Within r²SCAN+rVV10, BaAl2Te4 [P4/nbm] is found to have an average Ba vibrational frequency ω_av of 74 cm^-1, an average Al vibrational frequency ω_av of 279 cm^-1 and an average Te vibrational frequency ω_av of 97 cm^-1.